r2SCAN+rVV10 gives the reaction Si2H6(g) + Cl* → SiH3* + SiH3Cl(g) (exchange with a surface group; the two bonds swap partners) at a surface Ge atom next to Ge on Si(001)-(2×1):Cl (2.36 nm² slab cell) (remark: not checked against measurements) an adsorption energy before reaction (negative if bound) of -0.21 eV, an energy of the separated products relative to the separated reactants of -0.71 eV and a product-complex energy relative to the separated reactants (products adsorbed, not yet desorbed) of -0.58 eV. r2SCAN+rVV10 gives the etch step (*CH2)2(*O)SiF + HF(g) → (*CH2)2SiF2 + *OH (HF breaking the Si-O back bond; CH2 in place of two of the site's O neighbours) on α-cristobalite SiO2 cut along the (101) plane and hydroxylated to 4.9 Q³ Si–OH groups per nm² (periodic slab with a lateral area of 1.63 nm²) (remark: not checked against measurements) a reactant adsorption energy (negative if bound) of -0.70 eV and an E(product) − E(separated reactants) of -0.18 eV. r2SCAN+rVV10 predicts that the reaction BCl3(g) → BCl2* + Cl* (dissociative adsorption) at two neighbouring atoms of a step's edge (bare Si and bare Si) on otherwise H-passivated Si(001)-2×1 surface with non-rebonded SB steps (4.73 nm² slab cell) (remark: not checked against measurements) has an adsorption energy before reaction (negative if bound) of -0.63 eV and an energy of the product relative to the separated reactants of -2.36 eV. RPBE//r2SCAN+rVV10 predicts that the reaction Ga(CH3)3(g) → Ga(CH3)2* + CH3* (dissociative adsorption) at the two atoms of one dimer (bare As and bare As) on clean GaAs(001)-β2(2×4) (at a top dimer, A_cell = 2.55 nm²) (remark: not checked against measurements) has an adsorption energy before reaction (negative if bound) of 0.20 eV and an energy of the product relative to the separated reactants of -0.17 eV. HSE06-D3(BJ)//r2SCAN+rVV10 gives the reaction Si2H6(g) → SiH3* + SiH3* (dissociative adsorption) at the two atoms of one dimer (bare Si and bare Si) on Si(001)-(2×1):H with one C atom immediately below the reaction site, which is itself not part of the H coverage (2.36 nm² slab cell) (remark: not checked against measurements) an adsorption energy before reaction (negative if bound) of -0.70 eV and an energy of the product relative to the separated reactants of -2.92 eV. HSE06-D3(BJ)//r2SCAN+rVV10 predicts that the reaction SiH3CH3(g) → SiH2CH3* + H* (dissociative adsorption) at the two atoms of one dimer (bare Ge and bare Ge) on adsorbate-free Si0.75Ge0.25(001)-(2×1) with its in-plane lattice constrained to that of Si (−1.0%) (2.36 nm² slab cell) (remark: not checked against measurements; one random arrangement of the alloy) has an adsorption energy before reaction (negative if bound) of -0.67 eV and an energy of the product relative to the separated reactants of -1.77 eV. HSE06-D3(BJ)//r2SCAN+rVV10 gives the reaction In(CH3)3(g) + H* → In(CH3)2* + CH4(g) (exchange with a surface group; the molecule's C atom bonds to the surface group's H atom, and the rest of the molecule stays on the surface) at a surface N atom on H-covered (000-1) surface of GaN (75% H coverage of the top-layer atoms, lateral cell area 1.05 nm²) (remark: not checked against measurements) an adsorption energy before reaction (negative if bound) of -1.98 eV, an energy of the separated products relative to the separated reactants of -1.39 eV, a product-complex energy relative to the separated reactants (products adsorbed, not yet desorbed) of -1.63 eV and an E_des of the gaseous product of 0.24 eV. r2SCAN+rVV10 predicts that the reaction O-H* + ZrCl4 → O-ZrCl3* + HCl (first ligand exchange) on hydroxylated β-Ga2O3(010), with 5.8 terminal OH and 5.8 bridging OH per nm² (1.37 nm² cell) (remark: not checked against measurements) has an adsorption energy before reaction (negative if bound) of -2.45 eV and an overall reaction energy at the best site found, separated reactants to separated products of -1.93 eV.